Ag2NbO3 (P31m) by r2SCAN → mean atomic volume 15.0 Å³ per atom
CuSc3O5 (P2_1/m) by r2SCAN → mean atomic volume 12.5 Å³ per atom